First-principles data

* bare m-HfO₂(1̄11) surface, surface Hf atom (bonded to 6 O, and to C of the adsorbate; 1.1 Å below the adsorbate-free surface's top heavy atom) beside intact adsorbed CO, surface coverage 0.76 nm⁻²: PBEsol ΔSCF on r2SCAN+rVV10 geometries (remark: its lab check passed, but had no case like this; less sure for a transition metal in a compound) Hf 4f7/2 chemical shift referenced to the substrate's own Hf 4f7/2 line 0.24 eV